| Compound | Space group | Case | Method | Density of states within about 0.2 eV of the Fermi level [states/eV per atom] |
|---|---|---|---|---|
| Pd2NiSb6 | P-31m | (11-20) surface, 13.2 Å film | PBEsol | 0.425 |
| Ca2W2N5 | #12 | (001) face, 22.8 Å slab | vdW-DF3-opt2 | 0.269 |
| BaNi2Si | R-3m | (11-20) surface, 12.0 Å film | LDA | 0.653 |
| ZrTa2WC4 | #119 | - | BEEF-vdW | 0.352 |